Calculations on TlHSe (P-1, triclinic) with rev-vdW-DF2 yield an effective mass of electrons of 0.21 m_0.
With PBEsol, we obtain for Zn2Hg2SeS3 (P1, triclinic) an effective mass of electrons of 0.12 m_0.